Calculated properties

Calculations on an O atom (bonded to 2 In, 1 Ga and 1 Zn; 3.48 Å from the defect) at an O vacancy (charge 0; the missing O was bonded to 2 Ga and 1 Zn; nearest metals Zn at 1.6 Å, Ga at 1.8 Å, Ga at 1.8 Å, Zn at 3.2 Å and In at 3.4 Å) in amorphous InGaZnO4 quenched at 270 K/ps with LAK on r²SCAN geometries (remark: such values missed their lab check; a learned potential made the glass) yield an oxygen-17 quadrupolar coupling C_Q of -2.28 MHz.
With r²SCAN on PBEsol geometries, we obtain for randomly located scandium vacancy defects (V_Sc) in Al3Sc [Pm-3m] (5.8 defects per 100 lattice sites, i.e. 23% of the Sc sublattice) a Fermi-level DOS per atom of 0.30 states/(eV atom).
Calculations on the reaction CH3CHCH3* → CH3CCH3* + H* on W(110) with rev-vdW-DF2 yield a d(C–H) at the transition state for the bond being cleaved of 1.62 Å, an abs(ν_imag) at the TS, rigid slab of 911 1/cm, a net Bader charge of the adsorbate at the transition state of -0.72 e and a ZPE correction to Ea,fwd of -0.16 eV.
Calculations on the gas-phase dissociative electron attachment e⁻ + phenol → Ph + OH⁻ with PBE0-D3(BJ)//ωB97X-D3(BJ) (remark: not checked against measurements) yield a 0 K thermochemical threshold energy of 3.10 eV.